DFT results

Calculations on TiO2 (#152) with WC yield an electron effective mass of 1.15 m₀. When TiO2 (anatase, I41/amd) is measured, the electron mass is 1 m_e (approximate).

With PBEsol, we obtain for YIn4N5 (I4/m) an electron effective mass of 0.09 m₀.

With r2SCAN+rVV10, we obtain for Pb3ZrTi2O9 (#164) an electron effective mass of 0.69 m₀.

Calculations on a two-dimensional (2D) nanosheet of PtPdSe2S2 (+0.8% biaxial strain in its plane) with PBE yield an electron effective mass of 0.71 m₀.

With LDA, we obtain for SrPbTiSnO6 (#25) (+3% biaxial strain in the (001) plane, other dimensions held) (remark: doubtful) an electron effective mass of 0.77 m₀.

Calculations on NaGaF4 (R-3m) with LDA yield an electron effective mass of 0.53 m₀.

With LDA, we obtain for Al5PAs4 (I-4) (remark: doubtful) an electron effective mass of 0.31 m₀.

With GLLB-SC, we obtain for SnZnSe2 (#160) (remark: doubtful) an electron effective mass of 0.18 m₀.

With PBE, we obtain for In2Al2P3Sb (Cmm2) an electron effective mass of 0.11 m₀.

With PBE+D3, we obtain for Ga3P2As (P3m1) (+1.6% biaxial strain in the (0001) plane, other dimensions held) an electron effective mass of 0.09 m₀.

With PBEsol, we obtain for Si3Ge3N8 (Pm) (-0.75% biaxial strain in the (001) plane) an electron effective mass of 0.38 m₀.

With PBE, we obtain for ordered Cs0.5Na0.5F (#166) (+1.5% biaxial strain in the (0001) plane, other dimensions held) an electron effective mass of 0.45 m₀.

With LDA, we obtain for Sc3GaO6 (#146) (at 10 GPa) an electron effective mass of 0.88 m₀.

Calculations on HfSnGe2O8 (Cmm2) (-1.2% biaxial strain in the (010) plane) with LDA yield an electron effective mass of 0.29 m₀.

Calculations on ordered MoSe1.25S0.75 (#8) (-0.5% uniaxial strain along [010]) with LDA (remark: doubtful) yield an electron effective mass of 0.63 m₀.

Calculations on InGaS2 (I222) with PBE (remark: doubtful: the gap is so narrow that the bands may be inverted) yield an electron effective mass of 0.38 m₀.